Computed values

Mg₂RhZr (No. 139)
functional: r2SCAN
CIE 1976 lightness: 78
CIELAB a*: 1
CIELAB b*: 2
chroma C*: 3

InSe₆Ti₃ (No. 164)
functional: r2SCAN+rVV10
CIE 1976 lightness: 67
CIELAB a*: 8
CIELAB b*: 7
chroma C*: 11

CoOsP₂Rb (No. 119)
functional: r2SCAN
CIE 1976 lightness: 72
CIELAB a*: -5
CIELAB b*: 3
chroma C*: 5

Pt8Zn2As (P4/mmm)
functional: r2SCAN
CIE 1976 lightness: 85
CIELAB a*: 0.00
CIELAB b*: 1
chroma C*: 1